{"formula": "MnFe2TcO6", "sg": "Pc", "case": "element: Tc", "xc": "PBEsol+U+V", "mean U_LR [eV]": 4.85, "average metal–ligand intersite Hubbard V from linear response [eV]": 1.15, "d character of the VBM (PBEsol+U+V) [%]": 32}
{"formula": "cesium potassium phosphide Cs₂KP₇", "sg": "Cm", "xc": "HSE06 under pressure (with r2SCAN+rVV10's cells and pressures)", "dE_g/d ln V of the lowest direct gap (HSE06) [eV]": 1.24}
{"formula": "K₂MnO₄ (dipotassium manganate)", "sg": "C2/m", "xc": "r2SCANh", "band gap calculated with the r2SCANh hybrid functional [eV]": 1.33, "difference between the direct and fundamental band gaps (r2SCANh) [eV]": 0.02}
{"formula": "cubic perovskite potassium manganese trichloride", "xc": "r2SCAN+U", "net magnetic moment μ [μ_B/atom]": 0.00}